Within DFT-r2SCAN, Sn3HgSeTe3 (space group Amm2) is found to have a ΔE_f of -0.24 eV/atom. Within DFT-r2SCAN, Rh5Sb3 (space group Cmmm) (remark: without LO-TO splitting) is found to have a highest-frequency Γ mode without LO–TO splitting of 246 1/cm. Within PET-MAD-S 1.6 (machine-learned potential), Fr2LuAgBr6 (space group Fm-3m) (+1.5% uniaxial strain along [110], other dimensions held) is found to have an energy relative to the unstrained structure of 0.834 meV/atom and a uniaxial tensile stress (negative in compression) of 0.493 GPa. Li3N (space group Pm-3m) was studied in WC, where its calculated minimum direct energy gap equals 1.651 eV.